Computed values

- InGa3TeSe3 (space group P3m1), Bi substituting for Te, 1 in 4: DFT (LDA) (remark: doubtful: the moment doesn't fit the electron count, so bands are partly filled on this k-mesh) net spin magnetization integrated over the cell 0.556 μ_B, maximum site-projected spin moment 0.248 μ_B
- thallium chromium osmium oxide (TlCrOsO6) (space group P312), (11-20) face, 10.2 Å slab: EV93 IP 5.34 eV
- C54 Si2Ti, iron atom occupying a titanium lattice site, sublattice concentration 1/12: DFT-HSE06 D(E) averaged from about 0.4 eV below to about 0.4 eV above EF 0.246 states/eV per atom
- Ru, substitutional arsenic impurity, sublattice concentration 1/36: optB88-vdW D(E) averaged from about 0.4 eV below to about 0.4 eV above EF 0.866 states/eV per atom